Computed values

An H atom (of a hydroxyl; nearest O at 1.033 and 1.43 Å; its O has Zn at 1.98 Å (which has 3 O), Zn at 2.05 Å (5 O), Ga at 2.26 Å (4 O)) at interstitial H (charge -1; as a hydroxyl; nearest metals Zn at 2.3 Å, Zn at 2.4 Å, Ga at 2.6 Å, Ga at 2.6 Å and Ga at 2.9 Å) in a-Ga-Zn-O (cation ratio Ga:Zn = 1:2) was studied in r2SCAN (remark: such values missed their lab check, which had only other elements; a learned potential made the glass; metals trap two of the electrons, and in HSE06 such forms are almost never as stable as charge +1), where its ²H NMR quadrupolar coupling parameter C_Q equals 0.131 MHz and its EFG tensor asymmetry equals 0.05. the gas-phase dissociative electron attachment e⁻ + TaCl(NMe2) → Ta(NMe2)⁻ + Cl was studied in CCSD(T)//ωB97X-D3(BJ) (remark: not checked against measurements; a ground state's spin is unsure), where its thermodynamic threshold (T = 0 K) equals 4.75 eV. Within r2SCAN+rVV10//rev-vdW-DF2, H2 adsorbed on the Ru(0001) surface precovered with 3.9 × 10^14 C2H5/cm² (supercell area of 1.02 nm²) (remark: the same calculation in rev-vdW-DF2 missed its lab check on clean surfaces; an adsorbed state may be short-lived) is found to have an E_ads (negative if bound) of -0.62 eV. the gas-phase dissociation BH3(NCMe) → BH2(NCMe) + H (NCMe: acetonitrile) was studied in PBE0-D3(BJ)//ωB97X-D3(BJ) (remark: not checked against measurements), where its bond dissociation energy at 0 K equals 3.00 eV. Within DD-r2SCAN, a substitutional carbon impurity at the oxygen site in alpha-Al2O3 (R-3c, no. 167) (energetically preferred configuration in each charge state) (remark: not checked against measurements) is found to have a relaxation volume ΔV_rel of the -1 charge state, Fermi energy at the valence band edge of 6.9 Å3 and a defect relaxation volume in charge state -1 at E_F = E_CBM of -1.2 Å3. Within PBE0-D3(BJ)/SMD//B3LYP-D4 with no outer waters, the aqueous conversion of [OsO4(OH)2]²⁻ (distorted octahedral, singlet) to [OsO5]²⁻ (trigonal bipyramidal, singlet) (mass-balanced with liquid-phase water) (remark: not checked against measurements) is found to have a standard-state Gibbs free energy change (25 °C) of -9.3 kJ mol⁻¹. Within RPBE//rev-vdW-DF2, surface-bound SiH on the mixed Co/Si-terminated (100) plane of CoSi (supercell area of 1.17 nm²) (remark: not checked against measurements; a forced packing, past saturation) is found to have an E_form per adsorbate (mean, 15.4 nm⁻², reference states SiH4(g), H2(g)) of 0.23 eV. Within B2GP-PLYP-D3(BJ)//ωB97X-D3(BJ), H⁺ fragment ion production via e⁻ + AlH(SiH3) → Al(SiH3) + H⁺ + 2e⁻ in the gas phase (remark: not checked against measurements) is found to have a thermodynamic threshold (T = 0 K) of 15.71 eV. Within RPBE//rev-vdW-DF2, SiF3 adsorbed on the Si-terminated C54 TiSi2(111) surface (remark: the same calculation in rev-vdW-DF2 missed its lab check) is found to have an energy of formation from HF(g), SiH4(g) and H2(g) of -3.48 eV. Within transition-state theory on optB88-vdW//r2SCAN+rVV10, the reaction [C2H5O]* + HfCp(NMe2)3 → NMe2* + [C2H5O]Hf(C5H5)(NMe2)2 (HfCp(NMe2)3 = (cyclopentadienyl)tris(dimethylamido)hafnium) at a full inhibitor layer of ethanol (bound by EtOH → C2H5O* + ½ H2; 4.7 per nm²) on clean copper (111) surface (at a gas pressure of 10 Pa, in a 1.48 nm² simulation cell) (remark: not checked against measurements; an unconfirmed saddle; with estimated vibrations) is found to have a log10 of the first-order rate constant for reaction of the adsorbed species, in s⁻¹, at 250 °C of 3.2. CH3NCH* ⟶ CH2NCH* + H* at the Si-terminated (011) facet of IrSi (lattice constants b < a < c) was studied in harmonic transition-state theory on RPBE//rev-vdW-DF2, where its log10 of the forward rate constant in s⁻¹ at 200 °C equals -2.5, its log10 of the forward rate constant in s⁻¹ at 300 °C equals 0.0, its log10 of the forward rate constant in s⁻¹ at 400 °C equals 1.8 and its log10 of the reverse rate coefficient in s⁻¹ per surface site at 300 °C, for unit coverages of the reacting species equals 6.1. The band of the bend of OH bonded to Hf and Si (one mode per cell) at the reacting site before the step O-HfCl3* + H2S → O-HfCl2(SH)* + HCl (earlier: HfCl4 binds at O-H and loses Cl as HCl) on hydroxylated α-cristobalite SiO2(101) (single silanols, 4.9 OH/nm²) (1.6 nm² surface cell) was studied in PBEsol (remark: not checked against measurements), where its infrared band strength per cell for out-of-plane polarisation equals 78 km/mol. Within r2SCAN+rVV10, C2H4 adsorbed on hydroxylated anatase TiO2(001), with 4.7 terminal OH per nm² (coverage 0.78 per nm², intact) (remark: the real surface's reconstruction is left out) is found to have a net charge of the adsorbed species by Bader partitioning of 0.05 e and an adsorbate-induced shift of the vacuum level of -0.15 eV. C adatom layer on the Si-terminated (112) face of tetragonal-phase WSi2 (supercell area of 1.24 nm²) was studied in rev-vdW-DF2 (remark: not checked against measurements; the surface itself rearranges; lies above a mixture of thinner and denser layers in rev-vdW-DF2), where its E_form per adsorbate (mean, 4.8 nm⁻², reference states CH4(g), H2(g)) equals 2.21 eV and its E_form per adsorbate (mean, 7.2 nm⁻², reference states CH4(g), H2(g)) equals 2.24 eV. Within LAK + Boltzmann transport with a constant mean free path, LaRhGe2 (Cmcm) (r2SCAN structure, axes c < a < b) (remark: not checked against measurements) is found to have a transverse orbital magnetoresistance ratio averaged over three axes for field times mean free path of 100 T nm of 2.1 %, a transverse orbital magnetoresistance ratio averaged over three axes for field times mean free path of 1000 T nm of 45 %, an ordinary (orbital) longitudinal magnetoresistance averaged over three axes at a field–mean-free-path product of 100 T nm of 0.91 % and an ordinary (orbital) longitudinal magnetoresistance averaged over three axes at a field–mean-free-path product of 1000 T nm of 21 %. Ce-doped Pca21 HfO2, 12.5% of cation sites, with (010)-layered dopants occupying adjacent cation planes in sequence (Hf28Ce4O64 cell relaxed to zero stress, spatially uniform P reversal passing through the tetragonal configuration) was studied in PBEsol (remark: the same calculation in r2SCAN+rVV10 missed its lab check; real films switch at far lower fields), where its intrinsic switching field from the maximum slope of the energy path, forward equals 13.5 MV/cm and its intrinsic coercive field from max. dE/dP along the path, backward switching equals 13.5 MV/cm. The reaction O-H* + MoO2Cl2 → O-MoO2Cl* + HCl at a full inhibitor layer of acetic acid (bound by AcOH + OH* → C2H3O2* + H2O; 5.7 per nm²), less one molecule per cell, on w-CoO(0001) with a bridging OH density of 5.7 × 10¹⁴ cm⁻² (Co native oxide model) (surface cell area 1.40 nm²) was studied in r2SCAN+rVV10, where its Bader atomic charge of the O atom taking part in the reaction, at the transition state equals -1.10 e, its Bader atomic charge of the H atom taking part in the reaction, at the transition state equals 0.51 e, its Bader atomic charge of the Mo atom taking part in the reaction, at the transition state equals 2.57 e and its Bader atomic charge of the Cl atom taking part in the reaction, at the transition state equals -0.55 e. Within RPBE at r2SCAN's lattice, a complex of a substitutional fluorine impurity at the oxygen site and a hydrogen interstitial in monoclinic HfO2 (charge 0, at a 3-fold site of O, C1 symmetry, local vibrational mode: the 3rd highest of 3) is found to have a harmonic wavenumber ν̃ of 970 cm⁻¹. Within HSE06 (relaxed in HSE06), oxygen vacancy in amorphous indium–gallium oxide (In:Ga atomic ratio 1:2) (structure 8, 180 atoms per cell, E_F = E_C, μ = ½E(O2)) (remark: a learned potential made the glass; not checked against measurements; corrected for the glass's own relaxation) is found to have an E_f at the most stable site (q = +2) of 2.12 eV. Randomly distributed Ru vacancies in Ru2Si (Pnma, no. 62) (Ru-site fraction 9%, overall site fraction 6.2/100) was studied in PBEsol, where its typical d_NN(Si–Si) equals 3.15 Å, its typical shortest Si–Ru distance for each Si atom equals 2.38 Å and its typical d_NN(Ru–Ru) equals 2.66 Å. wurtzite Al0.67Sc0.33N alloyed with Zn and Ti at 8.33% and 8.33% of the cation sites, respectively (unstressed, disorder represented by a single Al24Sc16Ti4Zn4N48 quasirandom cell) was studied in LDA (remark: not checked against measurements), where its unit-cell edge length a equals 3.301 Å and its c lattice parameter equals 4.812 Å. Within a mean-field microkinetic model on r2SCAN+rVV10//rev-vdW-DF2 (worse than guessing on published processes), thermal ALD of molybdenum on Mo(110) (precursor MoHCp(CO)3, first co-reactant NH3, second co-reactant H2) (doses: 10 Pa for 2 s then 100 Pa for 10 s then 100 Pa for 10 s, with 5 s purges) (remark: this model missed its lab check; the model has no sink for the precursor's carbon, so any that stays limits growth; no growth of Mo, with solid MoC favoured; that may be false, as this functional puts deposition too far uphill) is found to have a net growth per cycle (GPC) of Mo at 200 °C of 0.00 atoms/nm². A Ga atom (neighbours O at 1.80, 1.81 and 1.85 Å; nearest metal In at 3.01 Å; 1.34 Å from the defect) at an O vacancy (charge +1; the missing O was bonded to 2 In and 1 Ga; nearest metals Ga at 1.3 Å, In at 1.9 Å, In at 2.7 Å, Ga at 3.3 Å and Zn at 3.6 Å) in low-density amorphous structure of InGaZnO4 at 5.53 grams per cubic centimetre was studied in HSE06 on r2SCAN geometries (remark: not checked against measurements; a learned potential made the glass; this method's Ga and In couplings were 30 to 70% too small in two measured radicals; the isotropic part lacks core polarization; this form is never the stable one in HSE06), where its a_iso for ⁶⁹Ga equals 847 MHz, its principal ⁶⁹Ga hyperfine coupling constant of smallest magnitude equals 792 MHz, its intermediate-magnitude principal component of the gallium-69 hyperfine interaction equals 795 MHz and its largest-magnitude principal value of the ⁶⁹Ga hyperfine tensor equals 954 MHz. Within LAK on r2SCAN geometries, an O atom (bonded to 3 In; 3.26 Å from the defect) at interstitial H (charge -1; as a hydroxyl; nearest metals Ga at 2.4 Å, In at 2.8 Å, In at 3.0 Å, In at 3.1 Å and In at 3.1 Å) in amorphous 10:1:1 indium-gallium-zinc oxide (remark: such values missed their lab check; a learned potential made the glass; metals trap two of the electrons, and in HSE06 such forms are almost never as stable as charge +1; includes a lasting rearrangement of the glass) is found to have a ¹⁷O quadrupole coupling constant (C_Q) of 5.34 MHz. A freestanding 0.78-nm-thick (001)-oriented thin film of MoSi2 (I4/mmm, no. 139) (atomic layers: 6, termination: Si on Mo (both surfaces), as-cut outer layer spacing: 1.29 Å, adsorbate: F (ordered, top surface, 9.7 atoms/nm²), temperature: 300 K, current direction: [010], projection: atomic spheres) was studied in r2SCAN, where its G_ads/G_total (ballistic, adsorbed F) equals 2.0 %, its proportion of the total ballistic conductance G_bal in atomic plane 1 from the top (a plane of silicon) equals 3.3 %, its proportion of the total ballistic conductance G_bal in atomic plane 2 from the top (a plane of molybdenum) equals 41.5 %, its proportion of the total ballistic conductance G_bal in atomic plane 3 from the top (a plane of silicon) equals 2.3 %, its proportion of the total ballistic conductance G_bal in atomic plane 4 from the top (a plane of silicon) equals 1.4 % and its proportion of the total ballistic conductance G_bal in atomic plane 5 from the top (a plane of molybdenum) equals 40.3 %. the isolated neutral Ru–Hg diatomic system (pair potential normalized to the Coulomb repulsion of the bare nuclei, lowest electronic state obtained) was studied in scalar-relativistic r2SCAN (remark: not checked against measurements), where its ratio of the interatomic potential to the unscreened nuclear Coulomb repulsion at 2.6 Å equals -1.99e-05. Within HSE06 on r2SCAN geometries, a Zn atom (bonded to 3 O; 3.78 Å from the defect) at an O vacancy (charge +2; the missing O was bonded to 1 In, 1 Ga and 1 Zn; nearest metals In at 2.2 Å, Zn at 2.3 Å, Ga at 2.8 Å, Zn at 3.1 Å and Zn at 3.4 Å) in amorphous 1:1:4 indium-gallium-zinc oxide (remark: such values missed their lab check; a learned potential made the glass) is found to have an electric quadrupole interaction constant C_Q(⁶⁷Zn) of 53.4 MHz. Within rev-vdW-DF2, Al(MeCp)I2 adsorbed on Al/Sc-terminated Al3Sc(111) (remark: this method missed its lab check on binding energies) is found to have an adsorption Gibbs free energy ΔG_ads(T, p) at T = 200 °C and p = 10 Pa, harmonic approximation of -1.13 eV, an adsorption Gibbs free energy ΔG_ads(T, p) at T = 300 °C and p = 10 Pa, harmonic approximation of -0.85 eV and an adsorption Gibbs free energy ΔG_ads(T, p) at T = 400 °C and p = 10 Pa, harmonic approximation of -0.58 eV. Within r2SCAN+rVV10 on rescaled rev-vdW-DF2 geometries, one Br atom filling a single Al vacancy 4.3 Å beneath the Al/Rh-terminated (110) facet of RhAl (remark: the same calculation in rev-vdW-DF2 missed its lab check on pure metals) is found to have a Br-for-Al substitutional energy with μ(Br) = E(HBr, gas) − ½E(H2, gas) and μ(Al) = E(solid Al) per atom of 6.75 eV. polar orthorhombic (Pca21) Hf0.5Zr0.5O2 ((101) film at -1% biaxial strain, one quasi-random Hf16Zr16O64 cell, single domain, axis 1 the long one and 3 along the polarization as counted from fluorite) was studied in r2SCAN+rVV10 (remark: not checked against measurements), where its d33,eff of a clamped film along the film normal equals -4.46 pm/V. Tricarbonyl(trimethylenemethane)ruthenium adsorbed on a full inhibitor layer of (dimethylamino)trimethylsilane (bound by SiMe3(NMe2) + H* → SiC3H9* + C2H7N; 2.0 per nm²), less one molecule per cell, on β-Si3N4(0001) with 6.0 OH/nm² and 6.0 NH/nm² (surface cell area 1.50 nm²) was studied in transition-state theory on optB88-vdW//r2SCAN+rVV10 (remark: not checked against measurements; the slab has a lower form; with estimated vibrations), where its activation energy for molecular desorption from the Arrhenius equation at 250 °C equals 0.73 eV, its log10 of the molecular desorption rate constant in s⁻¹ at 150 °C equals 8.8, its log10 of the molecular desorption rate constant in s⁻¹ at 250 °C equals 10.5 and its log10 of the molecular desorption rate constant in s⁻¹ at 350 °C equals 11.6. The reaction Si-CH3 + H2O → Si-OH + CH4 of one molecule with one Si-CH3 bond in methyl-terminated OSG (SiCOH) with Me/Si = 1.0 (Si22C22O33H66 cell) (scission of a representative 1.84 Å bond, with 3 O and 1 C around the attacked silicon and 3 H and 1 Si around the leaving carbon, whose other bonds lie 109°, 112° and 112° from it) was studied in r2SCAN on r2SCAN+rVV10 geometries (remark: not checked against measurements; the glass is a bond-switching model), where its energy of the pre-reaction complex relative to the gas-phase molecule and the bare glass equals -0.14 eV.